Simulation summary

According to DFT (PBEsol), Sc3Pt2Ga3(10-10) (P-62m, hexagonal) (18.3 Å thick) has a work function Φ of 3.75 eV.
At the r2SCAN meta-GGA level, Ca2Cu2Sn(010) (C2/c, monoclinic) (11.2 Å thick) shows a work function Φ of 3.25 eV.
At the DFT (PBEsol) level, the (110) surface of MgHfPt2Bi2 (I-42d) (9.1 Å film) shows a work function Φ of 4.12 eV.
At the DFT (PBEsol) level, Ti2MoGe6(001) (C222, orthorhombic) (13.4 Å thick) shows a work function Φ of 3.99 eV.